{"compound": "TlSnGaF6", "space_group": "P3", "system": "Sb_Sn defect, substituted fraction x = 1/6", "method": "r2SCAN", "total magnetic moment per cell [Bohr magnetons]": 1, "largest atomic spin magnetic moment [Bohr magnetons]": 0.235}
{"compound": "In2Ga4PAs5", "space_group": "P3m1", "system": "Pb substituting for In (next to 1 As and 3 P), 12.5% Pb", "method": "r2SCAN", "remark": "doubtful: the moment doesn't fit the electron count, so bands are partly filled on this k-mesh", "total magnetic moment per cell [Bohr magnetons]": 0.556, "largest atomic spin magnetic moment [Bohr magnetons]": 0.081}
{"compound": "LN-type zinc metatitanate", "system": "Rh_Zn defect, substituted fraction x = 1/8", "method": "HSE06", "total magnetic moment per cell [Bohr magnetons]": 1}
{"compound": "NaAgV2O4F4", "space_group": "P2/c", "system": "neutral Cu_i defect, 48-atom host supercell", "method": "PBEsol", "total magnetic moment per cell [Bohr magnetons]": 1, "largest atomic spin magnetic moment [Bohr magnetons]": 0.329}